Calculated properties

a ScPt$_2$Si(110) slab (space group Cmcm) (6.9 Å slab) was studied in LDA, where its density of states within about 0.2 eV of the Fermi energy equals 0.602 states/eV per atom.
Within r²SCAN, a Sc$_2$RuGeSi(010) slab (space group C2/m) (6.1 Å slab) is found to have a density of states within about 0.2 eV of the Fermi energy of 0.674 states/eV per atom.
a HfRuFeGa(110) slab (space group F$\bar{4}$3m) (4.3 Å slab) was studied in HISS, where its density of states within about 0.2 eV of the Fermi energy equals 0.318 states/eV per atom, its spin polarization around the Fermi energy equals 1.52 % and its largest single-site spin moment (m$_{max}$) equals 3.209 μB.
Within LDA, a RhPt$_2$(001) slab (space group I4$_1$/amd) (11.6 Å slab) is found to have a density of states within about 0.2 eV of the Fermi energy of 1.977 states/eV per atom.